We ran HSE06 with spin-orbit coupling where it matters, over all directions on InAl2P3 (Imm2) and found that its conduction-band effective mass is 0.35 m_0. When Be2Si2AsP3 (C2) is calculated with HSE06 with spin-orbit coupling where it matters, over all directions, the conduction-band effective mass is 0.38 m_0. We ran HSE06 with spin-orbit coupling where it matters, over all directions on Ba3Sn2P4 (P21/c) and found that its conduction-band effective mass is 0.42 m_0. When MgZnS2 (I-42d) is calculated with HSE06 with spin-orbit coupling where it matters, over all directions, the conduction-band effective mass is 0.24 m_0. We ran HSE06 with spin-orbit coupling where it matters, over all directions on SrIn2P2 (P63/mmc) and found that its conduction-band effective mass is 0.12 m_0. When CaIn2P2 (P63/mmc) is calculated with HSE06 with spin-orbit coupling where it matters, over all directions, the conduction-band effective mass is 0.29 m_0. We ran HSE06 with spin-orbit coupling where it matters, over all directions on Pb2TeSe (R-3m) and found that its conduction-band effective mass is 0.06 m_0.